1. one additional Cu atom in normal-density a-SiO2 (bond-switching model), total charge -1, EF halfway between the band edges, sample mean over cells with the metal at each cell's lowest-energy site: HSE06 on r2SCAN geometries (remark: not checked against measurements; the glass is a bond-switching model) solution energy relative to an isolated Cu atom 1.38 eV